{"formula": "PH₃(ads) → PH₂(ads) + H(ads) on Si-terminated Mo₅Si₃(110)", "xc": "rev-vdW-DF2", "P-H distance in the transition state (breaking bond) [Å]": 1.75, "magnitude of the transition state's imaginary frequency (rigid slab) [cm-1]": 409, "net Bader charge on the adsorbate in the transition state [e]": -0.25, "zero-point correction to the forward barrier [eV]": -0.05}